compound	space group	system	expt.	method	remark	result
ZrPtGe2	Pmc21	-	-	DFT-PBE	doubtful: it includes the strain energy of another functional's geometry	heat of formation -0.48 eV atom⁻¹
AlB$_{3}$N$_{4}$	P-6m2	-	-	PBE+D3	-	calculated smallest direct gap 2.592 eV
TaW$_{2}$Mo$_{3}$	Pm	uniaxial strain ∥ [100]: -1.5%	-	DFT-PBEsol	-	average volume per atom 15.7 A^3/atom
SnSi3O8	P3	at 1.5 GPa	-	rigid-ion Morse (force field)	-	average volume per atom 18.1 A^3/atom
Co$_{2}$NiIn	I4/mmm	-	-	DFT-PBEsol	-	electronic DOS in a window of about ±0.2 eV centered on the Fermi energy 1.316 states/eV per atom; mean magnitude of the group velocity on the Fermi surface 2.186 10⁵ m/s; spin polarization ratio near the Fermi energy -73.38 %; largest local magnetic moment (spin contribution) 1.335 μ_B
WMo	Cmmm	+1.5% (010) biaxial strain	-	EAM (force field)	-	E(ε) − E(0) 10.87 meV per atom; mean in-plane stress (negative in compression) 7.118 GPa
rock-salt YN	Fm-3m	-	formation enthalpy -71.5 kcal/mol (fcc, 298 K)	DFT-PBEsol	-	heat of formation -1.88 eV atom⁻¹
In$_{3}$BP$_{2}$As$_{2}$	Pmm2	-	-	DFT (LDA)	-	Hill-averaged shear modulus G$_{H}$ 29.97 GPa; E$_{VRH}$ 79.18 GPa; Poisson's ratio (Hill) 0.321; Vickers hardness H$_{V}$ from an empirical formula 4.525 GPa; polycrystalline longitudinal sound velocity 4.619 km/s; S-wave velocity of the polycrystalline material 2.371 km/s
WMoAgAl5	P4/mmm	-	-	LAK	-	electronic DOS in a window of about ±0.2 eV centered on the Fermi energy 0.114 states/eV per atom
HfSe$_{3}$ (hafnium triselenide)	-	two-dimensional crystal	-	DFT (r2SCAN)	-	calculated smallest direct gap 1.050 eV
HfZr$_{2}$VN$_{4}$	P4mm	-	-	MACE-MPA-0 (machine-learned potential)	-	average volume per atom 11.5 A^3/atom
WMo$_{3}$N$_{4}$	Cmce	-	-	PET-MAD-S 1.6 (machine-learned potential)	-	K$_{0}$ 305 GPa